{"compound": "orthorhombic TaTi7N4", "space_group": "#71", "system": "near configuration", "method": "PET-OMat-S (machine-learned potential)", "energy of the pair relative to the two isolated defects [eV]": 0.104}